Computed values

r2SCAN meta-GGA run on amorphous Si54Mg46 oxynitride with 27% N (remark: a learned potential made the glass) finished: static dielectric constant = 8.22
r2SCAN with HSE06's shift run on melt-quenched amorphous Se0.61Sb0.21Ge0.18 (remark: a learned potential made the glass; this method failed a lab check: Tauc gap, between like materials) finished: calculated Tauc gap = 1.56 eV